AsNaSn (P63mc, no. 186) / rev-vdW-DF2 / formation energy per atom: -0.34 eV/atom
BNi2 (C2/m, no. 12) / AM05 (remark: doubtful: it includes the strain energy of another functional's geometry) / formation energy per atom: -0.35 eV/atom; vs lab value: BNi2 (tetragonal, I4/mcm): formation enthalpy = -63.8 kJ/mol, or -0.22 eV/atom (298 K)
BNi6Si2 (P-62m, no. 189) / GGA-PBEsol / formation energy per atom: -0.55 eV/atom
TaWSiC3 (P3m1) / TM / formation energy per atom: 0.22 eV/atom
ordered Mo0.25W0.75N2 (P-6m2, no. 187) / r2SCAN+rVV10+SOC / formation energy per atom: -0.43 eV/atom
B2MgSSe3 (Cm, no. 8) / r2SCAN+D3(BJ)-ATM (remark: doubtful: it includes the strain energy of another functional's geometry) / formation energy per atom: -0.53 eV/atom
CuInPd (C2/m, no. 12) / HSE / formation energy per atom: -0.42 eV/atom
BaI6RbSrTl (R3, no. 146) / r2SCAN+SOC / formation energy per atom: -1.80 eV/atom
ordered SnS1.5Se0.5 (C2/m, no. 12) / r2SCAN+rVV10 / formation energy per atom: -0.55 eV/atom
AgCuIn2Bi2 (F222) / HSE (remark: doubtful: it relaxed to a cell whose proportions differ from the given one's by over 8%) / formation energy per atom: 0.06 eV/atom
In2Te3 (I41md, no. 109) / GGA-PBEsol / formation energy per atom: -0.23 eV/atom; vs lab value: In2Te3 (F-43m): formation enthalpy = -0.3974 eV/atom
GaLi2O4Rh (P2/m, no. 10) / HSE / formation energy per atom: -1.74 eV/atom